| crystal | case | functional | result |
|---|---|---|---|
| H/Ru(0001) (1 ML, fcc hollow) | N atom (bonded to 2 H and C, and to Ru of the surface) of intact adsorbed MeNH2, at a coverage of 0.99/nm² | r²SCAN on r²SCAN+rVV10 geometries | ground-state QTAIM charge of N -1.15 e; final-state partial charge on N from Bader analysis, including the charge of the core hole -1.25 e; Bader electrons gained by the adsorbate upon core-hole creation (overestimates the charge transfer) 0.37 |
| m-HfO2 | O-site S adjacent to Hf-site Ca (S(O)–Ca(Hf)), defect charge +2, O site with CN = 3, host d(O–Hf) = 2.04–2.14 Å | DFT-r2SCAN | atoms-in-molecules (AIM) charge of one oxygen atom 3.9 Å from the defect's center -1.26 e; q_Bader(O) for one atom 4.0 Å from the defect center (lower of 2 distinct values at this distance) -1.33 e; Bader charge on a single O atom at 4.0 Å from the defect centre, the higher of 2 distinct values there -1.26 e; atoms-in-molecules (AIM) charge of one oxygen atom 4.7 Å from the defect's center -1.34 e; atoms-in-molecules (AIM) charge of one oxygen atom 5.8 Å from the defect's center -1.32 e |